Calculated properties

[r²SCAN+U] CuCrF6 (R-3): formation energy from the elements = -2.38 eV/atom
[r²SCAN+rVV10] anti-Ruddlesden-Popper OP2Sr4: formation energy from the elements = -1.81 eV/atom
[DFT (r2SCAN)] monoclinic AlN3SiSr (Cc): formation energy from the elements = -1.47 eV/atom
[r²SCAN+D4] trigonal Bi3SSe2 (P-3m1): formation energy from the elements = -0.34 eV/atom
[hybrid DFT (HSE06)] triclinic Mo12Na2O48Zn11 (P1): formation energy from the elements = -1.86 eV/atom
[hybrid DFT (HSE06)] trigonal BaTa2O6 (barium metatantalate) (P-31m): formation energy from the elements = -3.12 eV/atom
[hybrid DFT (HSE06)] cubic Si(CN2)2 (silicon dicarbodiimide) (Pn-3m): formation energy from the elements = -0.16 eV/atom
[DFT (r2SCAN)] hexagonal As4Rh6Sr (P-6m2): formation energy from the elements = -0.68 eV/atom
[hybrid DFT (HSE06)] hexagonal O9Rb2Si3Ti (P63/m): formation energy from the elements = -2.84 eV/atom
[DFT (r2SCAN)] Y5ZrN4 (C2/m): formation energy from the elements = -1.50 eV/atom
[DFT (r2SCAN)] monoclinic MnI2·2H2O (C2/m): formation energy from the elements = -0.98 eV/atom; vs lab value: MnI2(H2O)2 (phase not stated): formation enthalpy -194.5 kcal/mol (298 K)
[DFT (r2SCAN)] tetragonal AgO4Ru (I41/a): formation energy from the elements = -0.66 eV/atom